Calculated properties

r2SCAN on HSE06 geometries predicts that a phosphorus dopant on an oxygen site in β-gallia (C2/m, #12) (defect charge 0, S = 1/2, O position (3 × Ga, d_avg = 1.91 Å), ~Cs point symmetry) (remark: this charge is never the stable one) has a net spin on all the Ga atoms of 0.07 electrons, a net spin on all the O atoms of 0.28 electrons and a net spin on all the P atoms of 0.65 electrons.
r2SCAN on HSE06 geometries predicts that the zinc vacancy in indium gallium zinc oxide (InGaZnO4) (P2/m, #10) (Ga/Zn row ordering, q = -1, S = 1/2, near-Cs symmetry) (remark: this charge is never the stable one) has a net spin on all the Ga atoms of -0.01 electrons, a net spin on all the In atoms of -0.02 electrons, a net spin on all the O atoms of 1.00 electrons and a net spin on all the Zn atoms of 0.02 electrons.
PBEsol on HSE06 geometries gives a manganese dopant on a gallium site in wurtzite gallium mononitride (charge state +2, S = 1, approximately C_3v symmetry) a net spin on all the Ga atoms of 0.13 electrons, a net spin on all the Mn atoms of 1.78 electrons and a net spin on all the N atoms of 0.09 electrons.